Simulation summary

OH⁻-mediated Sn–O bond scission in the SnO2 model cluster Sn(OH)3-OSn(OH)3 in water (3 more waters included explicitly, 1 mol dm⁻³ etchant, proceeds by hydrolysis) was studied in r2SCAN-D4/SMD//B3LYP-D4 (remark: this method missed its lab check; the change with temperature is unreliable; the metal has fewer neighbors than in many solids, so may react far more easily than its film; the metal may hold too few waters; ωB97M-V's barriers on metals are below measured ones; forms with a further bridge, which can be much lower, were left out), where its log10 of the Eyring rate constant per bond (s⁻¹) at 80 °C and 1 M etchant equals 6.0. Within ωB97M-V/C-PCM//B3LYP-D4, the aqueous cleavage of the Mo-O bond of MoO2(OH)-OMoO2OH (a cluster model of MoO3) by water (no further explicit waters, etchant at 1 mol/L, hydrolysis) (remark: this method missed its lab check; the change with temperature is unreliable; the metal has fewer neighbors than in many solids, so may react far more easily than its film; the metal may hold too few waters; ωB97M-V's barriers on metals are below measured ones; forms with a further bridge, which can be much lower, were left out) is found to have a base-10 logarithm of the per-bond Eyring rate (s⁻¹) in neat water at 80 °C of 5.0 and a base-10 logarithm of the per-bond Eyring rate (s⁻¹) in neat water at 160 °C of 5.5. the aqueous cleavage of the Sn-O bond of Sn(OH)3-OGa(OH)2(H2O) (a cluster model of an oxide of In, Ga, Zn or Sn, such as IGZO or ITO) by H2O2 (keeping its O-O bond) (3 further explicit waters, etchant at 1 mol/L, a path on which the metal first binds the new group) was studied in LC-ωPBE-D3(BJ)/SMD//B3LYP-D4 (remark: this method missed its lab check; the metal has fewer neighbors than in many solids, so may react far more easily than its film; the metal may hold too few waters; ωB97M-V's barriers on metals are below measured ones; forms with a further bridge, which can be much lower, were left out), where its log10 of the Eyring rate constant per bond (s⁻¹) at 25 °C and 1 M etchant equals 4.3. Within PBE0-D3(BJ)/SMD//B3LYP-D4, the splitting of the B–O bond of BF2-OSi(OH)3 (a molecular model of borosilicate glass) on reaction with H3PO4 in water (with 3 extra explicit water molecules and 1 M etchant, via an associative route) (remark: this method missed its lab check; rough, as its top isn't a saddle) is found to have a log10 of the Eyring rate constant per bond (s⁻¹) at 25 °C and 1 M etchant of -0.1. the Si–Br bond-breaking reaction of Si(SiH3)3–Br, a cluster model for Si following halogen-based etching, with HF2⁻(aq) (with 2 extra explicit water molecules and 1 M etchant, via an associative route) was studied in ωB97M-V/C-PCM//B3LYP-D4 (remark: this method missed its lab check; the change with temperature is unreliable; rough, as its top isn't a saddle), where its log10 of the Eyring rate constant per bond (s⁻¹) at 80 °C and 1 M etchant equals 6.5. Within PBE0-D3(BJ)/SMD//B3LYP-D4, H3PO4-mediated Ga–N bond scission in the GaN model cluster GaCl2(H2O)-NHGa(OH)2(H2O) in water (with 3 extra explicit water molecules and 1 M etchant, route where the new group first attaches to the metal) (remark: this method missed its lab check; the change with temperature is unreliable; the metal has fewer neighbors than in many solids, so may react far more easily than its film; the metal may hold too few waters; ωB97M-V's barriers on metals are below measured ones; forms with a further bridge, which can be much lower, were left out) is found to have a log10 of the Eyring rate constant per bond (s⁻¹) at 80 °C and 1 M etchant of 3.5 and a log10 of the Eyring rate constant per bond (s⁻¹) at 160 °C and 1 M etchant of 5.0. Within ωB97M-V/C-PCM//B3LYP-D4, the aqueous cleavage of the Si-H bond of SiH(SiH3)(OH)-H (a cluster model of silicon) by F⁻ (3 further explicit waters, etchant at 1 mol/L, associative path) (remark: this method missed its lab check; the change with temperature is unreliable) is found to have a log10 of the Eyring rate constant per bond (s⁻¹) at 80 °C and 1 M etchant of 0.0. the aqueous cleavage of the Si-O bond of SiF3-OSiH3 (a cluster model of SiO2) by HF (1 further explicit water, etchant at 1 mol/L, associative path) was studied in r2SCAN-D4/SMD//B3LYP-D4 (remark: this method missed its lab check; the change with temperature is unreliable), where its log10 of the Eyring rate constant per bond (s⁻¹) at 80 °C and 1 M etchant equals 3.4. the aqueous-phase hydrolysis of the Si-N linkage by H3O⁺ in the SiF3-NHCH3 cluster representing SiCN (with 3 extra explicit water molecules and 1 M etchant, via an associative route) was studied in PBE0-D3(BJ)/SMD//B3LYP-D4 (remark: this method missed its lab check; the change with temperature is unreliable; probably too high, as the hydronium must stay beside the bond; ωB97M-V's Si-N barriers are far below those from measured etch rates), where its log10 of the Eyring rate constant per bond (s⁻¹) at 80 °C and 1 M etchant equals 4.5 and its log10 of the Eyring rate constant per bond (s⁻¹) at 160 °C and 1 M etchant equals 4.6. Within ωB97M-V/C-PCM//B3LYP-D4, Al-N bond breaking by H2O in the water-solvated AlCl2(H2O)-NH2 cluster model of AlN (hydrolysis pathway, in pure water, 3 extra water molecules treated explicitly) (remark: this method missed its lab check; the change with temperature is unreliable; the metal has fewer neighbors than in many solids, so may react far more easily than its film; the metal may hold too few waters; ωB97M-V's barriers on metals are below measured ones) is found to have a base-10 logarithm of the per-bond Eyring rate (s⁻¹) in neat water at 80 °C of 6.4 and a base-10 logarithm of the per-bond Eyring rate (s⁻¹) in neat water at 160 °C of 7.5. Within r2SCAN-D4/SMD//B3LYP-D4, the aqueous-phase hydrolysis of the Ga-O linkage by H3O⁺ in the GaF2(H2O)-OGa(OH)2(H2O) cluster representing Ga2O3 (3 more waters included explicitly, 1 mol dm⁻³ etchant, proceeds by hydrolysis) (remark: this method missed its lab check; the change with temperature is unreliable; the metal has fewer neighbors than in many solids, so may react far more easily than its film; the metal may hold too few waters; ωB97M-V's barriers on metals are below measured ones; forms with a further bridge, which can be much lower, were left out) is found to have a log10 of the Eyring rate constant per bond (s⁻¹) at 80 °C and 1 M etchant of 6.0 and a log10 of the Eyring rate constant per bond (s⁻¹) at 160 °C and 1 M etchant of 7.1. Within DLPNO-CCSD(T)/CBS//B3LYP-D4 plus ωB97M-V/SMD solvation, the aqueous cleavage of the Si-Si bond of Si(SiH3)F2-SiH3 (a cluster model of silicon) by F⁻ (no further explicit waters, etchant at 1 mol/L, associative path) (remark: this method missed its lab check; the change with temperature is unreliable; rough, as its top isn't a saddle; with so few waters the barrier may be far off) is found to have a log10 of the Eyring rate constant per bond (s⁻¹) at 80 °C and 1 M etchant of 3.8. Within r2SCAN-D4/SMD//B3LYP-D4, aqueous-phase rupture of the Si–O linkage by H2O, facilitated by H3PO4, in zirconium silicate modeled as the cluster Si(OH)3-OZr(OH)3 (with 3 extra explicit water molecules and 1 M etchant, via an associative route) (remark: this method missed its lab check; the change with temperature is unreliable; the metal has fewer neighbors than in many solids, so may react far more easily than its film; the metal may hold too few waters; forms with a further bridge, which can be much lower, were left out) is found to have a log10 of the Eyring rate constant per bond (s⁻¹) at 80 °C and 1 M etchant of 1.0 and a log10 of the Eyring rate constant per bond (s⁻¹) at 160 °C and 1 M etchant of 3.1. Within PBE0-D3(BJ)/SMD//B3LYP-D4, the cleavage of the Si–N bond in the silicon nitride model cluster Si(NHSiH3)2(NH2)-NHSiH3 by aqueous HF2⁻ in the presence of NH4⁺ (3 additional explicit water molecules, 1 M preassociated etchant, associative pathway) (remark: this method missed its lab check; the change with temperature is unreliable; probably overstates the barrier, as another protonated group would leave first; ωB97M-V's Si-N barriers are far below those from measured etch rates) is found to have a lg(k/s⁻¹) per bond from Eyring theory at 80 °C and c(preassociated etchant) = 1 mol/L of 6.4. Ge–Si bond cleavage in GeH(SiH3)(OH)-SiH3 (SiGe cluster model) by OH⁻ and N(CH3)4⁺ in aqueous solution (explicit solvation by 3 extra waters, 1 molar etchant in preassociated form, direct channel, not via an adduct) was studied in PBE0-D3(BJ)/SMD//B3LYP-D4 (remark: this method missed its lab check; the change with temperature is unreliable; ωB97M-V's barriers for Ge and SiGe are far above those from measured etch rates), where its lg(k/s⁻¹) per bond from Eyring theory at 80 °C and c(preassociated etchant) = 1 mol/L equals -1.4. Within r2SCAN-D4/SMD//B3LYP-D4, the aqueous reaction in which H2O2 combined with NH3 oxidizes the silicon–silicon bond of Si(SiH3)3-SiH3 (a molecular model of silicon) (3 additional explicit water molecules, 1 M preassociated etchant, stepwise oxidation) (remark: this method missed its lab check; the change with temperature is unreliable) is found to have a lg(k/s⁻¹) per bond from Eyring theory at 80 °C and c(preassociated etchant) = 1 mol/L of 2.4. Within ωB97M-V/C-PCM//B3LYP-D4, H2F3⁻-mediated Si–N bond scission in the SiCN model cluster Si(CH3)(NH2)2-NHSiH3 in water (with 3 extra explicit water molecules and 1 M etchant, via an associative route) (remark: this method missed its lab check; the change with temperature is unreliable; probably overstates the barrier, as another protonated group would leave first; ωB97M-V's Si-N barriers are far below those from measured etch rates) is found to have a log10 of the Eyring rate constant per bond (s⁻¹) at 80 °C and 1 M etchant of 6.2. Within LC-ωPBE-D3(BJ)/SMD//B3LYP-D4, the oxidation of the Si-C bond in the SiC-or-SiCO model cluster Si(OH)2F-CH2SiH3 by H2O2 in the presence of F⁻ in water (3 additional explicit water molecules, 1 M preassociated etchant, stepwise oxidation) (remark: this method missed its lab check; the change with temperature is unreliable) is found to have a lg(k/s⁻¹) per bond from Eyring theory at 80 °C and c(preassociated etchant) = 1 mol/L of -13.4. the aqueous cleavage of the Si-Ge bond of Si(GeH3)(OH)2-GeH3 (a cluster model of SiGe) by water (4 further explicit waters, in pure water, associative path) was studied in ωB97M-V/C-PCM//B3LYP-D4 (remark: this method missed its lab check; the change with temperature is unreliable; ωB97M-V's barriers for Ge and SiGe are far above those from measured etch rates), where its base-10 logarithm of the per-bond Eyring rate (s⁻¹) in neat water at 80 °C equals 0.3 and its base-10 logarithm of the per-bond Eyring rate (s⁻¹) in neat water at 160 °C equals 0.8. Within r2SCAN-D4/SMD//B3LYP-D4, the NH3-assisted hydrolysis of the Si–Si bond in the silicon cluster model SiH2(OH)-SiH3 in aqueous solution (with 3 extra explicit water molecules and 1 M etchant, via an associative route) (remark: this method missed its lab check; the change with temperature is unreliable) is found to have a log10 of the Eyring rate constant per bond (s⁻¹) at 80 °C and 1 M etchant of 3.9. the aqueous cleavage of the Si-C bond of Si(OH)F2-CH2SiH3 (a cluster model of SiC or SiCO) by water (helped by NH3) (with 3 extra explicit water molecules and 1 M etchant, via an associative route) was studied in PBE0-D3(BJ)/SMD//B3LYP-D4 (remark: this method missed its lab check; the change with temperature is unreliable), where its log10 of the Eyring rate constant per bond (s⁻¹) at 80 °C and 1 M etchant equals -7.1. OH⁻-mediated aqueous cleavage of the Si-O bond, deposited-SiO2 cluster model Si(OH)3-OC2H5 (with 3 extra explicit water molecules and 1 M etchant, via an associative route) was studied in ωB97M-V/C-PCM//B3LYP-D4 (remark: this method missed its lab check; the change with temperature is unreliable), where its log10 of the Eyring rate constant per bond (s⁻¹) at 80 °C and 1 M etchant equals 5.6. Within PBE0-D3(BJ)/SMD//B3LYP-D4, the reaction of H2F3⁻ with the SiGe oxide model cluster Si(OH)3-OGe(OH)3 in water that breaks the Si–O bond (with 3 extra explicit water molecules and 1 M etchant, via an associative route) (remark: this method missed its lab check; the change with temperature is unreliable) is found to have a log10 of the Eyring rate constant per bond (s⁻¹) at 80 °C and 1 M etchant of 5.0. the aqueous oxidation of the Cd-S bond of Cd(OH)(H2O)2-SH (a cluster model of CdS) by H2O2 (3 further explicit waters, etchant at 1 mol/L, multistep oxidation) was studied in ωB97M-V/C-PCM//B3LYP-D4 (remark: this method missed its lab check; the change with temperature is unreliable; probably too high, as this functional overestimates saddles with a long O-O bond; the metal has fewer neighbors than in many solids, so may react far more easily than its film; the metal may hold too few waters; ωB97M-V's barriers on metals are below measured ones), where its log10 of the Eyring rate constant per bond (s⁻¹) at 80 °C and 1 M etchant equals -6.2.